formula	space group	system	functional	result
Pd4Te	P-421c	(001) surface, 5.7 Å film	DFT-r2SCAN	vacuum work function 4.7 eV
Y2CoMnO6	P21/c	-	DFT-r2SCAN	minimum interatomic distance 1.904 angstrom